(11-23)-oriented rhombohedral Ni9ScU2 surface in R3m by r2SCAN => E_surf 2.16 J m⁻²
cubic W3Ta in Fm-3m by r²SCAN+rVV10 => E_f -0.09 eV atom⁻¹
triclinic Bi23Ge2AsO40 in P1 by r²SCANh => magnetic moment 0.00 μB per atom
(001)-oriented orthorhombic Cs2TeO4 surface in Pnma by r²SCAN+rVV10 => semi-local DFT electron affinity (EA) 2.02 eV, ionization energy (IE) calculated with a semilocal XC functional 5.87 eV
monoclinic TcCoAs2O6 in C2/c by r²SCAN+U => shear modulus of elasticity 33 GPa, tensile modulus 83 GPa
monoclinic V2Zn3TeO10 in P21/c by r2SCAN => magnetic moment 0.00 μB per atom
hexagonal Hf5Si3N in P63/mcm by r2SCAN => density 11.30 g/cm^3, energy above the convex hull of competing phases -15 meV/atom, cohesive energy of the solid 6.72 eV atom⁻¹, electronic DOS g(E_F) 0.30 per eV per atom
tetragonal Sn3In8PdMg4As16 in I-4m2 by r2SCAN => atomic volume 27.6 Å3/atom